Computed values

RPBE on r2SCAN+rVV10 geometries predicts that a shorted capacitor of wurtzite Al0.67Sc0.33N (0001) between Pt(111) electrodes (8 cation planes thick, ordered alloy with zigzag chains of the rarer cation, fcc Pt strained to fit the film, abrupt single-domain model, polarized from bottom to top, with one added N atom in the layer of cation plane 2 from the bottom, one per 55 Å², neutral cell) (remark: not checked against measurements) has a raw formation energy of an added N atom with respect to N$_2$ at 0 K of 3.03 eV.